Computed values

Compound & Space group & Theory & Result \\
\hline
C12H16N2O6S2 & P21/c & r2SCAN+rVV10 & average volume of carbon atoms by Bader partitioning 10.9 Å^3; average volume of hydrogen atoms by Bader partitioning 4.8 Å^3; average volume of oxygen atoms by Bader partitioning 17.1 Å^3; average volume of nitrogen atoms by Bader partitioning 12.6 Å^3; average volume of sulfur atoms by Bader partitioning 5.1 Å^3 \\
La2YInN & P4/mmm & r2SCAN+rVV10 & average volume of lanthanum atoms by Bader partitioning 24.4 Å^3; average volume of yttrium atoms by Bader partitioning 18.9 Å^3; average volume of indium atoms by Bader partitioning 43.4 Å^3; average volume of nitrogen atoms by Bader partitioning 15.5 Å^3 \\
ZnCu2Ti3 & P2/m & r2SCAN & average volume of titanium atoms by Bader partitioning 11.7 Å^3; average volume of copper atoms by Bader partitioning 17.4 Å^3; average volume of zinc atoms by Bader partitioning 17.8 Å^3 \\
Sr3HfGe2O9 & P-3m1 & r2SCAN & average volume of strontium atoms by Bader partitioning 15.4 Å^3; average volume of hafnium atoms by Bader partitioning 9.4 Å^3; average volume of germanium atoms by Bader partitioning 6.0 Å^3; average volume of oxygen atoms by Bader partitioning 12.3 Å^3 \\
Al2MgSe2S2 & R-3m & r2SCAN+rVV10 & electron effective mass in the ab plane 0.33 m0; me*[001] 1.1 m0 \\
TaBr2F2 & Immm & HSE06 & computed Eg 3.0 eV \\
ZnRhNb & P-62m & r2SCAN & 11 component of the elastic stiffness tensor in Voigt notation 312 GPa; 12 component of the elastic stiffness tensor in Voigt notation 170 GPa; 13 component of the elastic stiffness tensor in Voigt notation 140 GPa; 33 component of the elastic stiffness tensor in Voigt notation 268 GPa; 44 component of the elastic stiffness tensor in Voigt notation 47.2 GPa \\
MnCaO3 & Imma & r2SCAN+U & net magnetization 0.0 Bohr magnetons per atom \\
Ba2LaFe3O9 & P-3m1 & r2SCAN+U & 11 component of the elastic stiffness tensor in Voigt notation 304 GPa; 12 component of the elastic stiffness tensor in Voigt notation 100 GPa; 13 component of the elastic stiffness tensor in Voigt notation 87.7 GPa; 33 component of the elastic stiffness tensor in Voigt notation 310 GPa; 44 component of the elastic stiffness tensor in Voigt notation 80.0 GPa; 14 component of the elastic stiffness tensor in Voigt notation 17.0 GPa \\
InCu3Mg2 & P63/mmc & r2SCAN & computed Eg 0.0 eV \\
IrNi & P4/mmm & r2SCAN & mean atomic volume 12 Å³/atom \\
Heusler Ga2RhLi & - & r2SCAN & shear modulus 41.1 GPa; Young's modulus E 111 GPa; transverse contraction ratio 0.35; D_calc 7.64 g/cm^3; bulk modulus 126 GPa; A^U 7.4 \\
BaPbTeSe & P4/mmm & r2SCAN+rVV10 & electron band mass 0.21 m0 \\
Ga5P3Te3 & Pmm2 & r2SCAN+rVV10 & Ga-4s N(EF) per eV per Ga atom 0.007; Ga-4p N(EF) per eV per Ga atom 0.002; P-3p N(EF) per eV per P atom 0.005; Te-5s N(EF) per eV per Te atom 0.00; Te-5p N(EF) per eV per Te atom 0.065 \\
Cd2PAt & I-42d & r2SCAN shifted to the HSE06 gap+SOC & refractive index perpendicular to the c axis at 589 nm 2.99; RI at 589 nm (along c) 2.97 \\
AuPd9V2 & P4/mmm & r2SCAN & average volume of vanadium atoms by Bader partitioning 10.0 Å^3; average volume of palladium atoms by Bader partitioning 15.6 Å^3; average volume of gold atoms by Bader partitioning 17.6 Å^3 \\
CaLa2O2 & I4/mmm & r2SCAN+rVV10 & number of electrons in occupied 5d states per La atom 1.5; occupied La 5d band center relative to the Fermi level -3.88 eV; number of electrons in occupied 4f states per La atom 0.2; occupied La 4f band center relative to the Fermi level -4.26 eV; number of electrons in occupied 2p states per O atom 4.7; occupied O 2p band center relative to the Fermi level -5.31 eV \\
AlNi & R-3 & r2SCAN & 450 nm reflectance 47 %; 550 nm reflectance 46 %; 633 nm reflectance 48 %; 650 nm reflectance 50 % \\
La3Ni2Sn3 & Cmcm & r2SCAN & Vzz(Ni) 1.90 ×10²¹ V/m²; quadrupole asymmetry parameter for nickel 0.40; magnitude of e²qQ/h at the Ni site 7.45 MHz; frequency of the uppermost Ni NQR line 3.83 MHz \\
ScAgLa2Te5 & Cmc21 & r2SCAN+rVV10 & energy spacing of the two uppermost valence bands 0.38 eV \\
Li3Ag2Ge3 & Pn-3m & r2SCAN & 400–700 nm absorption cross section per volume of a sphere in water in the small-particle limit 17 μm²/μm³; 700–1350 nm absorption cross section per volume of a sphere in water in the small-particle limit 2.8 μm²/μm³ \\
UTlOBr4 & C2/m & r2SCAN+rVV10 & VB1–VB2 splitting in the spin channel of the VBM 0.41 eV \\
K6Br2Cl3F & C2/m & r2SCAN+rVV10 & energy above the convex hull 49 meV atom⁻¹; cohesive energy (E_coh) 3.36 eV per atom; D_calc 2.40 g/cm^3 \\
Ni4As3Se5 & R3 & r2SCAN & 15 component of the elastic stiffness tensor in Voigt notation 2.0 GPa \\